Computed values

columbite manganese(II) niobate by r2SCAN → bulk modulus K 147 GPa